Calculated properties

Formula	Symmetry	Method	Formation energy [eV/atom]	measured
BaSrBi	P4/nmm, no. 129	r2SCAN+rVV10	-0.97	-
YScSe3	Imm2, no. 44	r2SCAN+rVV10	-2.04	-
Sr12Zn6In	Im-3, no. 204	r2SCAN meta-GGA	-0.17	-
BaSr6Ca5	Immm, no. 71	r2SCAN meta-GGA	0.03	-
Y2MgRh3Ge4	P-4m2, no. 115	r2SCAN meta-GGA	-0.79	-
La3CoSn7	Amm2, no. 38	r2SCAN meta-GGA	-0.60	-
Sc6SnGe2S3	C2/m, no. 12	r2SCAN meta-GGA	-1.44	-
RbUSe2F	P2_1/m, no. 11	r2SCAN+rVV10	-2.21	-
HfNb2Zn	P4/mmm, no. 123	r2SCAN meta-GGA	-0.04	-
La8Y2In	C2/m, no. 12	r2SCAN meta-GGA	-0.11	-
La5Co2Sn	I4/mcm, no. 140	r2SCAN meta-GGA	-0.26	-
Rh8Pt3	C2/m, no. 12	r2SCAN meta-GGA	-0.02	-
calcium phosphinate	C2/c, no. 15	r2SCAN+rVV10	-1.64	formation enthalpy = -1752.7 kJ/mol, or -1.6514 eV/atom (single crystal, 298 K)
LaCuSe2	P2_1/c, no. 14	r2SCAN+rVV10	-1.50	-
MgSe2O7	P-1, no. 2	r2SCAN meta-GGA	-1.14	-
La21Mn8Sn7C12	Fm-3m, no. 225	r2SCAN meta-GGA	-0.53	-
La6GaAl2	Immm, no. 71	r2SCAN meta-GGA	-0.30	-
Ca(O2)2	P2/m	r2SCAN+rVV10	-1.28	-
C20H24Cl4N6Zn2	P-1, no. 2	r2SCAN+rVV10	-0.20	-
Y2CuZn	P4/mmm	r2SCAN meta-GGA	-0.30	-
K3Er3ZrS8	R-3m, no. 166	r2SCAN+rVV10	-2.13	-
C6H18N2O10Te2V2	P2_1/c, no. 14	r2SCAN+U+rVV10	-0.75	-
YAgIn2	P4/mmm, no. 123	r2SCAN meta-GGA	-0.42	-
VCoGa5	P4/mmm, no. 123	r2SCAN meta-GGA	-0.17	-